Computed values

- one added water molecule (whole or as two hydroxyls) in amorphous In-Ga-Zn oxide (In:Ga:Zn = 2:1:1), at a site beside a void where it rests at charge 0 as two hydroxyls, with O bonded to Ga at 1.99 Å, In at 2.17 Å, In at 2.49 Å, and O bonded to In at 2.04 Å, In at 2.15 Å, Fermi level at the conduction band minimum, against water vapour: r²SCAN (remark: a learned potential made the glass; not checked against measurements, and a related check on crystals missed; without dispersion; one site in one model) formation energy (charge 0) -1.70 eV
- Al(CH3)2Cl2 on the Al/Sc-terminated (111) surface of Al3Sc: optB88-vdW//rev-vdW-DF2 (remark: the same calculation in rev-vdW-DF2 missed its lab check; some starts fell apart, so it may be short-lived) formation energy (against Al(s), CH4(g), HCl(g) and H2(g)) -3.06 eV
- O-site F in amorphous Ga-Zn mixed oxide ([Ga]:[Zn] = 1:5), former O site (4 × Zn, originally 1.82, 2.05, 2.12, 2.18 Å), EF at CB edge, vs. 1/2 F2 and 1/2 O2: DD-PBE0 (remark: a learned potential made the glass; not checked against measurements; one site in one model) formation energy (charge +1) -0.24 eV, formation energy (charge -1) -0.76 eV
- Hf(HBr)(NH)Br3 on the Hf/N-terminated (100) surface of HfN: RPBE//rev-vdW-DF2 (remark: the same calculation in rev-vdW-DF2 missed its lab check; the program warned about an electronic state) formation energy (against Hf(s), HBr(g), NH3(g) and H2(g)) -7.45 eV
- CCHCHCCHC adsorbate on Ru(0001): RPBE//rev-vdW-DF2 (remark: the same calculation in rev-vdW-DF2 missed its lab check) formation energy (against CH4(g) and H2(g)) 7.43 eV
- CCHCHCHC adsorbed on Si/Ti-terminated C54-TiSi2(131) (axes a < b < c): optB88-vdW//rev-vdW-DF2 (remark: the same calculation in rev-vdW-DF2 missed its lab check) formation energy (against CH4(g) and H2(g)) 4.90 eV
- SiCl2F adsorbed on Co/Si-terminated CoSi(100): optB88-vdW//rev-vdW-DF2 (remark: the same calculation in rev-vdW-DF2 missed its lab check) formation energy (against HF(g), SiH4(g), HCl(g) and H2(g)) -4.33 eV
- HCOO adsorbed on Rh(111) with a precoverage of 4.0 CH3C nm⁻², slab cell with a surface area of 1.01 nm²: r2SCAN+rVV10//rev-vdW-DF2 (remark: the same calculation in rev-vdW-DF2 missed its lab check on clean surfaces; the slab's lower magnetic state isn't used) formation energy (against H2O(g), CH4(g) and H2(g)) 1.18 eV, change in adsorption energy from the clean surface (positive if weaker) 0.01 eV
- NH adsorbed on Mo(110) precovered with 7.1 NH per nm², 1.12 nm² cell: optB88-vdW//rev-vdW-DF2 (remark: the same calculation in rev-vdW-DF2 missed its lab check on clean surfaces; the layer rearranges into a higher form than its reference, and a lower one may exist; the layer has a lower arrangement that the search missed; the search may have missed a lower arrangement of the layer) formation energy (against NH3(g) and H2(g)) -1.04 eV, change in adsorption energy from the clean surface (positive if weaker) 0.44 eV
- fluorine incorporated in place of oxygen in an amorphous oxide of In, Ga and Zn in the atomic ratio 5:1:6, Fermi level at Ec, reference states 1/2 F2 and 1/2 O2, first shell of the O site before defect formation: In 2.03 Å, Zn 2.05 Å, In 2.09 Å, Zn 2.44 Å: HSE06 (remark: a learned potential made the glass; not checked against measurements; one site in one model; in a larger cell the conduction band may take its electrons) formation energy (charge -1) 0.45 eV
- an O vacancy holding one H in amorphous Ga-Zn oxide (Ga:Zn = 1:1), mean over sites, Fermi level at the conduction band minimum, against ½O2 and ½H2: HISS (remark: a learned potential made the glass; not checked against measurements; some of its traps are shallow in r2SCAN, and may ionise in a larger cell) formation energy (charge -1) 4.26 eV
- BC on Al-terminated RuAl(100): rev-vdW-DF2 (remark: this method missed its lab check) formation energy (against BH3(g), CH4(g) and H2(g)) 1.78 eV
- Ni(CH2CHCH) adsorbed on Al/Ni-terminated NiAl(110): rev-vdW-DF2 (remark: this method missed its lab check) formation energy (against Ni(s), CH4(g) and H2(g)) 3.85 eV
- surface-bound Ti(CH3C(CH2)CH3)Br3 on Al3Ti(110) with aluminum termination: optB88-vdW//rev-vdW-DF2 (remark: the same calculation in rev-vdW-DF2 missed its lab check; some starts fell apart, so it may be short-lived) formation energy (against Ti(s), HBr(g), CH4(g) and H2(g)) -3.04 eV
- N on O's site in amorphous In-Zn oxide (In:Zn = 5:1), at an O site originally bonded to Zn at 2.04 Å, In at 2.27 Å, In at 2.32 Å, In at 2.43 Å, In at 2.53 Å, Fermi level at the conduction band minimum, against ½N2 and ½O2: DD-PBE0 (remark: a learned potential made the glass; not checked against measurements, and a related check on crystals missed; a single hole may be bound too weakly; one site in one model) formation energy (charge 0) 4.55 eV
- V_O near the m-HfO2(001)/a-SiO2 interface, 6.2 Å into the amorphous SiO2 from interface 1, at a site bonded to 2 Si, Fermi level at the VBM of monoclinic HfO2, against O2 molecules: HSE06 (remark: one site in one model; includes a wider rearrangement of the stack; not converged with the cell's size; not checked against measurements) formation energy (charge +2) -2.58 eV